Simulation summary

r2SCAN molecular dynamics gives the recoil ejection of MoCl from the surface of initially bare Mo(100), then modified (added Cl: 1.3 per nm²) (kick along the outward normal to the group MoCl as a whole with ligands that it shared with its neighbours, which has 9 Mo-Mo and 1 Cl-Mo bonds to the surface and whose Mo lies 2.11 Å below the highest atom, 0.79 nm² cell at 0 K, one trajectory after a recoil of 8.232 eV) a gain in potential energy (at 15.9 fs) of 1.35 eV, a gain in potential energy (at 33.59 fs) of 2.94 eV, a gain in potential energy (at 53.54 fs) of 4.09 eV, a gain in potential energy (at 76.5 fs) of 5.02 eV, a gain in potential energy (at 101.5 fs) of 5.71 eV and a gain in potential energy (at 131 fs) of 6.26 eV.

r2SCAN molecular dynamics predicts that one impact of a neutral 15 eV Ar atom on GaN(0001), with three Cl for every four top Ga atoms (incident along the normal, on a line that passes 1.42 Å from Cl 1.8 Å above the top and 0.16 Å from Ga 0.1 Å below the top, slab at 0 K, depths below the host's highest atom, negative above it) (remark: one trajectory, not a mean) has a gain in potential energy (at 251.2 fs) of 5.17 eV and a gain in potential energy (at 335.4 fs) of 5.19 eV.

r2SCAN molecular dynamics gives one impact of a neutral 25 eV Ar atom on reconstructed variant of F-bearing amorphous Al2O3 (impinging along the normal 0.1 Å from the top atom (F), path 0.07 Å from F raised 1.3 Å above the top and 0.98 Å from Al at the top, 0 K substrate, depth positive below the host's top atom, negative above) (remark: one trajectory, not a mean; a learned potential made the glass) a gain in potential energy (at 1.2 fs) of -0.01 eV, a gain in potential energy (at 7.1 fs) of 0.14 eV, a gain in potential energy (at 13 fs) of 2.05 eV, a gain in potential energy (at 20.5 fs) of 10.06 eV, a gain in potential energy (at 39.8 fs) of 8.57 eV and a gain in potential energy (at 67 fs) of 12.62 eV.

r2SCAN molecular dynamics gives the recoil ejection of HCl from the surface of m-HfO2(-111) bearing 2.3 nm⁻² terminal and 2.3 nm⁻² bridging OH, then dosed with 6.1 nm⁻² HCl (HCl with no covalent bonds to the surface and its Cl outermost, kicked as a whole along the outward normal with 0.3374 eV, 1.31 nm² cell, 0 K, single trajectory) a gain in potential energy (at 40.3 fs) of 0.06 eV, a gain in potential energy (at 85.3 fs) of 0.15 eV and a gain in potential energy (at 142.3 fs) of 0.21 eV.